{"compound": "amorphous oxide with a metal composition of In:Ga:Zn = 4:1:1", "system": "O atom (bonded to 1 In, 1 Ga and 1 Zn; 3.70 Å from the defect) at an O vacancy (charge +2; the missing O was bonded to 2 In and 1 Zn; nearest metals Zn at 1.9 Å, In at 1.9 Å, In at 2.3 Å, In at 3.1 Å and In at 3.2 Å)", "method": "r2SCAN meta-GGA", "remark": "not checked against measurements; a learned potential made the glass; without the cell's charged background, about 0.2 eV higher per unit of positive charge; with the core hole its sign may differ", "initial-state O 1s binding-energy shift (relative to its element's mean in the defect-free film) [eV]": 0.20, "initial-state O 1s binding-energy shift (relative to the same atom without the defect) [eV]": 0.21}
{"compound": "Hf0.5Zr0.5O2:(La,W) in the polar Pca2₁ phase, on 6.25% and 3.12% of cation sites respectively", "system": "no applied stress, random alloy modelled by one Zr15Hf14La2WO64 SQS, single-domain, axis convention: 1 the longest axis, 3 parallel to P on the fluorite-referenced branch", "method": "r2SCAN meta-GGA", "remark": "not checked against measurements", "piezoelectric constant e33 [C/m²]": -1.76, "piezoelectric constant e31 [C/m²]": -2.87, "piezoelectric constant e32 [C/m²]": -1.94, "piezoelectric constant e15 [C/m²]": -0.43, "piezoelectric constant e24 [C/m²]": 0.56}
{"compound": "sphalerite (SZn)", "system": "Ag_Zn–Va_Zn, ground-state structure at each charge state q", "method": "HSEsol", "remark": "the pair may not be bound; not checked against measurements", "transition level above valence band (-2/-3) [eV]": 1.85, "pressure coefficient of the transition level's height above the valence band (-2/-3) [meV/GPa]": 8, "pressure coefficient of the transition level's depth below the conduction band (-2/-3) [meV/GPa]": 50}
{"compound": "hydroxylated monoclinic HfO2(-111), with 2.3 terminal OH and 2.3 bridging OH per nm²", "system": "O atom (bonded to S, and to Hf of the surface; one of 2 alike) of intact adsorbed MeSO3H, coverage 0.76 per nm²", "method": "PBEsol ΔSCF on r²SCAN+rVV10 geometries", "remark": "not checked against measurements; at best metastable, as a reacted form is lower", "core-level O 1s binding-energy shift (relative to O bonded to S in gaseous MeSO3H) [eV]": -0.12}
{"compound": "clean Rh(111)", "system": "ordered monolayer of the carboxylic acid C11H5F17O2 (R-COOH → RCOO* + ½ H2, R = 1H,1H,2H,2H-perfluorodecyl), molecular coverage 2.3 nm⁻², 1 per periodic cell", "method": "rev-vdW-DF2", "remark": "this kind of calculation missed its lab check", "monolayer thickness (from the uncoated surface's top atom to the molecules', not counting H) [Å]": 12.0}
{"compound": "amorphous oxide with a metal composition of In:Ga:Zn = 1:3:2", "system": "Ga atom (bonded to 4 O; 2.64 Å from the defect) at an O vacancy (charge +2; the missing O was bonded to 2 Ga and 1 Zn; nearest metals Ga at 1.9 Å, Zn at 2.1 Å, Ga at 2.6 Å, Ga at 3.2 Å and Zn at 3.3 Å)", "method": "r2SCAN meta-GGA", "remark": "not checked against measurements; a learned potential made the glass; without the cell's charged background, about 0.2 eV higher per unit of positive charge; with the core hole its sign may differ", "initial-state Ga 1s binding-energy shift (relative to its element's mean in the defect-free film) [eV]": 0.06, "initial-state Ga 1s binding-energy shift (relative to the same atom without the defect) [eV]": 0.14}
{"compound": "bare Ti(0001)", "system": "surface Ti atom (bonded to H and 9 Ti, and to O of the adsorbate; 0.1 Å above the adsorbate-free surface's top heavy atom; one of 2 alike) beside reacted iPrOH (split into C3H7O (on Ti) and H (on Ti)), coverage 0.84 per nm²", "method": "PBEsol ΔSCF on r²SCAN+rVV10 geometries", "remark": "its lab check passed, but had no case like this; other products may be lower", "core-level Ti 2p3/2 binding energy (from the Fermi level, calibrated to one measured line) [eV]": 453.92, "core-level Ti 2p3/2 binding-energy shift (relative to the substrate's own line) [eV]": 0.19}
{"compound": "reactant complex of the gas-phase abstraction Ru(MeCp)2 + OH → Ru(cyclo[C(CH2)CHCHCHCH])(MeCp) + H2O", "system": "S = 1/2", "method": "PW6B95-D3(BJ)//ωB97X-D3(BJ)", "remark": "not checked against measurements", "enthalpy at 298 K relative to the separated reactants [kJ/mol]": -18.8}